DFT results

Within DFT (r2SCAN), Ba2In2Sn3 (C2/m) is found to have a ratio of absorption cross-section to particle volume for a small sphere suspended in water at wavelengths of 400 to 700 nm of 14 μm²/μm³ and a ratio of absorption cross-section to particle volume for a small sphere suspended in water at wavelengths of 700 to 1350 nm of 3.9 μm²/μm³.